Hg2ZnSTe2 (Cm) by Stillinger-Weber (force field) => polycrystalline shear modulus in the Voigt-Reuss-Hill approximation 18.31 GPa, modulus of elasticity (Hill average) 49.36 GPa, Poisson's ratio (Hill) 0.348, longitudinal sound velocity vl (polycrystalline) 3.285 km/s, aggregate shear-wave velocity VS 1.587 km/s, ΘD (elastic) 173.5 K
LiHfPdGa (F-43m) by PET-OMAD-S+D3(BJ) (machine-learned potential) => polycrystalline shear modulus in the Voigt-Reuss-Hill approximation 52.76 GPa, modulus of elasticity (Hill average) 139.9 GPa, C11 166.0 GPa, C12 117.5 GPa, C44 88.16 GPa, Poisson's ratio (Hill) 0.326
SrAg5In (I-4m2) by SevenNet-l3i5 (machine-learned potential) => polycrystalline shear modulus in the Voigt-Reuss-Hill approximation 15.76 GPa, modulus of elasticity (Hill average) 43.49 GPa, C11 79.84 GPa, C12 54.62 GPa, C13 43.26 GPa, C33 99.16 GPa
Zr4TiCu (P4/mmm) by PET-OMat-S (machine-learned potential) => polycrystalline shear modulus in the Voigt-Reuss-Hill approximation 36.13 GPa, modulus of elasticity (Hill average) 96.12 GPa, C11 137.4 GPa, C12 61.25 GPa, C13 81.35 GPa, C33 127.8 GPa